DFT results

r²SCAN gives the point defect Au$_\text{Mg}$ (next to 4 Ag and 4 Mg) in Mg$_2$LaAg (F$\bar{4}$3m, #216) (1 in every 16 substituted) a lattice constant a of 7.301 Å, a mean distance from the doped site to its 8 nearest neighbours of 3.087 Å and a change in volume per atom of -0.918 %.
r²SCAN+D3(BJ) gives Ta substituting for Nb in 3R-NbSe2 (R3m) (8.33% Ta) a lattice constant a of 3.457 Å, a lattice constant c of 19.19 Å, a mean distance from the doped site to its 6 nearest neighbours of 2.580 Å and a change in volume per atom of 0.092 %.
r²SCAN predicts that the point defect Fe$_\text{Ti}$ in D022 titanium trialuminide (I4/mmm, #139) (1 in every 9 substituted) has a lattice constant a of 3.821 Å, a lattice constant c of 8.485 Å, a mean distance from the doped site to its 12 nearest neighbours of 2.786 Å and a change in volume per atom of -1.075 %.
GGA-PBEsol predicts that the point defect Zn$_\text{Mg}$ in Mg$_2$GdAg (I4/mmm, #139) (1 in every 16 substituted) has a lattice constant a of 4.917 Å, a lattice constant c of 6.990 Å, a mean distance from the doped site to its 8 nearest neighbours of 2.929 Å and a change in volume per atom of -0.950 %.
r²SCAN gives β-dichromium nitride (P$\bar{3}$1m, #162) a lattice constant a of 4.743 Å and a lattice constant c of 4.376 Å. As measured, it has a = 4.752, c = 4.429 Å.
r²SCAN predicts that Sc$_4$TaN$_5$ (Immm, #71) has a lattice constant a of 3.157 Å, a lattice constant b of 4.452 Å, a lattice constant c of 15.86 Å, a density of 6.418 g/cm³, a mean distance to the nearest neighbour of 2.218 Å and a mean distance from N to its 6 nearest neighbours of 2.234 Å.
HSE predicts that silica (SiO$_2$) (C2/m, #12) has a lattice constant a of 10.41 Å, a lattice constant b of 15.13 Å, a lattice constant c of 8.955 Å and a β of the conventional cell of 105.4 °.
r²SCAN gives CsSnSb (P63mc) a lattice constant a of 4.514 Å and a lattice constant c of 14.27 Å.
r²SCAN predicts that the point defect O$_\text{N}$ (site 2 of 3) in Ti$_8$Al$_2$C$_3$N$_3$ (P3m1, #156) (16.7% O-doped) has a lattice constant a of 3.025 Å, a lattice constant c of 23.53 Å, a mean distance from the doped site to its 6 nearest neighbours of 2.218 Å and a change in volume per atom of 0.132 %.
r²SCAN predicts that the point defect Hg$_\text{In}$ (site 1 of 2) in PtPd$_{12}$In$_3$ (P4/mmm, #123) (1 in every 6 substituted) has a lattice constant a of 3.961 Å, a lattice constant c of 16.03 Å, a mean distance from the doped site to its 12 nearest neighbours of 2.839 Å and a change in volume per atom of 0.151 %.
r²SCAN predicts that ordered Sn$_{0.1}$Si$_{0.9}$ (I$\bar{4}$, #82) has a lattice constant a of 8.762 Å and a lattice constant c of 5.550 Å.
r²SCAN gives Ge11Si (P1) a lattice constant a of 5.644 Å, a lattice constant b of 6.922 Å and a lattice constant c of 8.002 Å.